compound, symmetry, method, calculated bandgap energy [eV]
Zn3Te2Se, Cc, an optimally tuned hybrid with spin-orbit coupling, 2.4